Calculated properties

methylated a-SiO2 slab modeling SiOCH, bearing 2.8 Si-CH3 groups and 1.4 OH groups per nm², bis(ethylcyclopentadienyl)ruthenium adsorbed on a full inhibitor layer of butylphosphonic acid (bound by BuPO3H2 + OH* → PC4H10O3* + H2O; 0.7 per nm²), 1.45 nm² cell | r2SCAN+rVV10 (remark: not checked against measurements; one patch of a glass that a learned potential made; the slab may have a lower form) | E_ads of the molecule (negative = bound): -0.90 eV
a-Si3N4 slab terminated by NH2 (4.3 nm⁻²) and NH (4.3 nm⁻²), Mo(CO)6 adsorbed on a full inhibitor layer of butyltrihydroxysilane (bound by Si(nBu)(OH)3 + NH2* → SiC4H11O3* + NH3; 3.4 per nm²), less one molecule per cell,, 1.16 nm² cell | rev-vdW-DF2//r2SCAN+rVV10 (remark: not checked against measurements; one patch of a glass that a learned potential made; the reference layer relaxed to a lower form; the slab has a lower form) | E_ads of the molecule (negative = bound): -0.74 eV
bare W(110) slab, H2 adsorbed on a full inhibitor layer of benzaldehyde (bound by benzaldehyde → C7H5O* + ½ H2; 2.0 per nm²), 1.48 nm² cell | optB88-vdW//r2SCAN+rVV10 (remark: r2SCAN+rVV10 missed its lab check on layers' densities and losses) | E_ads of the molecule (negative = bound): 0.00 eV